Calculated properties

We ran r²SCAN on intermetallic Co₆PdPt (P-6m2, hexagonal) and found that its E_form is -0.1 eV per atom. We ran r²SCAN on NaAu(IO3)4 (P1) and found that its E_form is -0.4 eV per atom. We ran r²SCAN on Rb₂BaTa₂O₇ (rubidium barium tantalum oxide) (I4/mmm, tetragonal) and found that its E_form is -3.0 eV per atom. We ran PBE0 on Be2ScF7 (C2) and found that its E_form is -3.7 eV per atom.